Calculated properties

Ga substituting for Ge (4-fold site) in Sr2Au4Ge3As (C222) (1 in 9) was studied in r2SCAN, where its a equals 6.356 Å, its unit-cell edge length b equals 6.395 Å, its unit cell dimension c equals 10.67 Å, its mean dopant-site bond length (CN = 4) equals 2.658 Å and its relative change in mean atomic volume equals -0.080 %.